Task: estimate the HSE06 on r2SCAN geometries result for an O atom (bonded to 2 Ga and 1 Zn; 3.51 Å from the defect) at an O vacancy (charge 0; the missing O was bonded to 2 Ga and 2 Zn; nearest metals Ga at 1.2 Å, Zn at 1.8 Å, Zn at 1.9 Å, Ga at 2.6 Å and Ga at 2.9 Å) in a-InGaZnO$_{4}$ at a low density of 5.53 g/cm³ (remark: such values missed their lab check; a learned potential made the glass).
Answer: ¹⁷O NMR quadrupolar coupling parameter C_Q 5.08 MHz